DFT results

[r²SCAN] rock-salt burnt lime, scandium-for-calcium substitution, x_Sc = 12.5%: calculated maximum gap around the Fermi energy = 3.842 eV, calculated electronic gap between occupied and empty levels = 0.000 eV [experiment: undoped CaO (Fm-3m): band gap = 6.9 eV (direct, from optical data)]
[HSE06] Al₂In₅NP₆ [P1, no. 1], carbon-for-phosphorus substitution (site 3 of 6), 1-in-12 replacement: calculated maximum gap around the Fermi energy = 0.784 eV, calculated electronic gap between occupied and empty levels = 0.000 eV
[PBEsol] Al₄NiRh₃ [P4/mmm, no. 123]: reflectivity R(λ = 589 nm) = 48.12 %, n at 589 nm = 2.489, extinction coefficient at 589 nm = 2.649, n at 193 nm = 2.194, extinction coefficient at 193 nm = 1.759
[PBEsol] Y2NiSi2 [C2/m]: formation enthalpy = -0.90 eV per atom
[PET-OMAD-S (machine-learned potential)] Bi₃Se₂Te₂ [C2/m, no. 12], (110) surface, 12.5 Å thick film: specific surface energy = 0.32 J/m2
[r2SCAN+D3(BJ)] HfS₈SnTi₂ [P3m1, no. 156], neutral oxygen interstitial, 36-atom supercell, elemental reference states (remark: doubtful: it includes the strain energy of another functional's geometry): defect formation enthalpy ΔHf = -1.01 eV
[HSE06] H₂Rb₂Te [C2/c, no. 15], (010) surface, 5.9 Å thick film: specific surface energy = 0.16 J/m2
[PBEsol+U] AlF₅V [Immm, no. 71], (001) surface, 7.6 Å thick film: magnetic moment = 0.43 μB/atom
[r²SCAN] SrO2 [Cmcm], (100) surface, 12.9 Å film: valence band maximum below the vacuum level = 4.27 eV
[LDA] C₂NOZr₄ [R-3m, no. 166]: D(E) averaged from about 0.4 eV below to about 0.4 eV above EF = 0.308 states/eV per atom
[PBEsol] Cl₆LuNa₃ [R-3, no. 148]: K0 = 23 GPa
[HSE06] F₂O₃Sr₂Ti [P4/nmm, no. 129]: formation enthalpy = -3.51 eV per atom
[HSE06] Nb₄W₃, (0001) film, roughly 13 Å in thickness, a {111} face of the cubic parent, outermost tungsten substituted with chromium: workfunction = 4.15 eV
[SevenNet-l3i5 (machine-learned potential)] Ag₄Au₄Sn [Imm2, no. 44]: K0 = 99 GPa
[revM11] Se₂TeY₂ [Immm, no. 71], phosphorus-for-tellurium substitution, 1-in-7 replacement (remark: doubtful): calculated maximum gap around the Fermi energy = 6.139 eV
[PBEsol] Cu₄PdY₅ [P4/mmm, no. 123], (110) surface, 4.9 Å thick film: workfunction = 3.15 eV
[HISS] Ga₃N₂P [Cmc2₁, no. 36], (110) surface, 10.2 Å thick film (remark: doubtful: it includes the strain energy of another functional's geometry): specific surface energy = 1.14 J/m2
[r2SCAN+SOC] N₆YZr₅ [C2/m, no. 12], (010) surface, 9.7 Å thick film (remark: doubtful: it includes the strain energy of another functional's geometry): specific surface energy = 2.98 J/m2
[r²SCAN] Ag₂BaGaGe [P4/nmm, no. 129], (100) surface, 4.5 Å thick film: workfunction = 3.00 eV
[HSE06] SrAgTeF [P4/nmm], (100) surface, 10.7 Å film: calculated energy band gap = 1.37 eV
[r²SCAN] UCoGa5 [P4/mmm], Ir substituting for Co, 1 in 4: D(E) averaged from about 0.4 eV below to about 0.4 eV above EF = 0.745 states/eV per atom
[r²SCAN] ordered Ta₀.₅Nb₀.₅Co₂ [P-6m2, no. 187], neutral vacancy on the cobalt sublattice (site 3 of 3), supercell of 36 atoms: D(E) averaged from about 0.4 eV below to about 0.4 eV above EF = 1.150 states/eV per atom, DOS spin polarization near EF = -14.44 %, total spin moment ms of the cell = 41.98 μB, largest local spin magnetic moment μ_spin = 1.804 μB
[r²SCAN] I₄In₂RbTl [P2/m, no. 10], cadmium-for-thallium substitution, 1-in-4 replacement: substitutional energy = 1.51 eV
[PBEsol] H₄NpY [P4/mmm, no. 123]: K0 = 87 GPa
[DD-r2SCANH] MgIn2O4 [Imma], Ag substituting for Mg, 1 in 4: calculated electronic gap between occupied and empty levels = 2.471 eV, total spin moment ms of the cell = 0.999 μB, largest local spin magnetic moment μ_spin = 0.519 μB
[HSE06] 2H-moly disulfide [P6₃/mmc, no. 194], platinum-for-molybdenum substitution, 1-in-8 replacement: calculated maximum gap around the Fermi energy = 0.737 eV, calculated electronic gap between occupied and empty levels = 0.737 eV
[HSE06] Cs₃FH₂ [Immm, no. 71]: cell parameter a = 4.420 Å, b = 6.271 Å, c lattice constant = 13.32 Å, mass density = 3.774 g cm⁻³, average nearest-neighbour interatomic distance = 3.097 Å, minimum distance between any two atoms = 3.057 Å
[PET-OMat-S (machine-learned potential)] RhSnU [P-62m, no. 189]: cell volume per atom = 21.2 Å^3/atom
[PBEsol] Cu₃O₆Sr₂Y, (101) film, thickness ≈ 11 Å, indices referred to the ordered cell: D(E) averaged from about 0.2 eV below to about 0.2 eV above EF = 0.298 states/eV per atom
[r2SCAN+SOC] Ca₈Y [I4/mmm, no. 139], (001) surface, 10.9 Å thick film: workfunction = 2.79 eV
[PBEsol] ordered Zr₀.₇₅Hf₀.₂₅O₂ [Pmm2, no. 25], neutral vacancy on the oxygen sublattice (site 2 of 6), supercell of 24 atoms: largest displacement of a host atom = 0.089 Å
[optB88-vdW] GeRhSi₂Sr [I4mm, no. 107], neutral vacancy on the rhodium sublattice, 25-atom supercell, elemental reference states (remark: doubtful: it includes the strain energy of another functional's geometry): defect formation enthalpy ΔHf = 2.80 eV